- gaseous ZrCl2(NMe2)2, name: dichlorobis(dimethylamido)zirconium: ωB97X-D3(BJ) angle N-Zr-N 106 °